According to r2SCAN+rVV10, BeK₄P₂ [No. 166] has a shear modulus of elasticity of 9 GPa and a modulus of elasticity of 23 GPa.